Calculations on huntite-type lanthanum ferroborate with r2SCAN+U yield a distance between the nearest boron and oxygen atoms of 1.37 angstrom, a distance between the nearest iron and oxygen atoms of 1.96 angstrom and a distance between the nearest lanthanum and oxygen atoms of 2.44 angstrom.
With r²SCAN, we obtain for LaNb2N3 (Immm) a distance between the nearest niobium and nitrogen atoms of 2.08 angstrom and a distance between the nearest lanthanum and nitrogen atoms of 2.63 angstrom.
With r²SCAN, we obtain for Ca3Pd2Au7 (R-3m) a nearest-neighbour Au–Au distance of 2.74 angstrom, a distance between the nearest palladium and gold atoms of 2.77 angstrom, a distance between the nearest calcium and gold atoms of 3.17 angstrom and a distance between the nearest calcium and palladium atoms of 3.20 angstrom.
Calculations on SbCNS3F6 (P-1) with r2SCAN+rVV10 yield a distance between the nearest carbon and nitrogen atoms of 1.29 angstrom, a distance between the nearest nitrogen and sulfur atoms of 1.59 angstrom, a distance between the nearest carbon and sulfur atoms of 1.75 angstrom, a distance between the nearest antimony and fluorine atoms of 1.88 angstrom and a nearest-neighbour S–S distance of 2.03 angstrom.
Calculations on tricopper germanide (Cu3Ge) (P6_3/mmc) with r²SCAN yield a nearest-neighbour Cu–Cu distance of 2.57 angstrom and a distance between the nearest copper and germanium atoms of 2.59 angstrom.
Calculations on La2CoNi2 (C2/m) with r²SCAN yield a distance between the nearest cobalt and nickel atoms of 2.30 angstrom, a distance between the nearest lanthanum and nickel atoms of 2.95 angstrom and a distance between the nearest lanthanum and cobalt atoms of 3.02 angstrom.
Calculations on Ag3HfF9 (Cc) with r²SCAN yield a distance between the nearest hafnium and fluorine atoms of 1.98 angstrom and a distance between the nearest silver and fluorine atoms of 2.06 angstrom.
With r²SCAN, we obtain for YGa2Si (P4/mmm) a nearest-neighbour Ga–Ga distance of 2.94 angstrom and a distance between the nearest yttrium and silicon atoms of 2.94 angstrom.
With r²SCAN, we obtain for Ta3Sn (P4/mmm) a distance between the nearest tantalum and tin atoms of 2.91 angstrom and a nearest-neighbour Ta–Ta distance of 2.91 angstrom.
Calculations on ZrCu4 (I4/m) with r²SCAN yield a nearest-neighbour Cu–Cu distance of 2.42 angstrom and a distance between the nearest zirconium and copper atoms of 2.71 angstrom.
With r2SCAN+rVV10, we obtain for C18H10O3S3 (P-1) a distance between the nearest carbon and hydrogen atoms of 1.08 angstrom, a distance between the nearest carbon and oxygen atoms of 1.22 angstrom, a nearest-neighbour C–C distance of 1.38 angstrom and a distance between the nearest carbon and sulfur atoms of 1.70 angstrom.
With r²SCAN, we obtain for Sc2InC (R-3m) a distance between the nearest scandium and carbon atoms of 2.29 angstrom and a distance between the nearest scandium and indium atoms of 3.24 angstrom.
With r²SCAN, we obtain for ScMgGa2 (P4/mmm) a distance between the nearest magnesium and gallium atoms of 2.92 angstrom and a distance between the nearest scandium and gallium atoms of 2.92 angstrom.
Calculations on Fr2OsBrClF4 (Fmm2) with r²SCAN yield a distance between the nearest osmium and fluorine atoms of 1.91 angstrom, a distance between the nearest osmium and chlorine atoms of 2.35 angstrom, a distance between the nearest osmium and bromine atoms of 2.50 angstrom and a distance between the nearest francium and fluorine atoms of 3.31 angstrom.
Calculations on Am6MoO12 (R-3) with r²SCAN yield a distance between the nearest molybdenum and oxygen atoms of 1.96 angstrom and a distance between the nearest americium and oxygen atoms of 2.23 angstrom.
With r²SCAN, we obtain for BaIrCuAl5 (Imm2) a distance between the nearest copper and aluminum atoms of 2.35 angstrom, a distance between the nearest iridium and aluminum atoms of 2.39 angstrom and a distance between the nearest barium and copper atoms of 3.41 angstrom.
Calculations on Ba3Ag3Al8 (Immm) with r²SCAN yield a distance between the nearest silver and aluminum atoms of 2.60 angstrom, a nearest-neighbour Al–Al distance of 2.65 angstrom, a distance between the nearest barium and silver atoms of 3.46 angstrom and a nearest-neighbour Ba–Ba distance of 3.83 angstrom.
With r²SCAN, we obtain for Zr2RuAl3 (P6_3/mmc) a distance between the nearest ruthenium and aluminum atoms of 2.61 angstrom and a distance between the nearest zirconium and aluminum atoms of 3.02 angstrom.
With r²SCAN, we obtain for RuPd4Al5 (P4/mmm) a distance between the nearest ruthenium and aluminum atoms of 2.56 angstrom and a distance between the nearest palladium and aluminum atoms of 2.62 angstrom.
With r²SCAN, we obtain for LiYHfS4 (Imma) a distance between the nearest lithium and sulfur atoms of 2.43 angstrom, a distance between the nearest hafnium and sulfur atoms of 2.54 angstrom and a distance between the nearest yttrium and sulfur atoms of 2.71 angstrom.
Calculations on Na3Sb(BO3)(PO4) (P2_1/m) with r²SCAN yield a distance between the nearest boron and oxygen atoms of 1.33 angstrom, a distance between the nearest phosphorus and oxygen atoms of 1.50 angstrom, a distance between the nearest antimony and oxygen atoms of 2.02 angstrom and a distance between the nearest sodium and oxygen atoms of 2.29 angstrom.
With r²SCAN, we obtain for Ag3RuBr2F6 (C2/m) a distance between the nearest ruthenium and fluorine atoms of 1.88 angstrom, a distance between the nearest silver and bromine atoms of 2.58 angstrom and a distance between the nearest silver and fluorine atoms of 2.60 angstrom.
Calculations on Sr3Pd2Au3 (Cmcm) with r²SCAN yield a distance between the nearest palladium and gold atoms of 2.68 angstrom, a distance between the nearest strontium and gold atoms of 3.18 angstrom and a distance between the nearest strontium and palladium atoms of 3.21 angstrom.
Calculations on RbKHI3 (Cmcm) with r2SCAN+rVV10 yield a distance between the nearest hydrogen and iodine atoms of 1.92 angstrom, a distance between the nearest potassium and iodine atoms of 3.32 angstrom and a distance between the nearest rubidium and iodine atoms of 3.51 angstrom.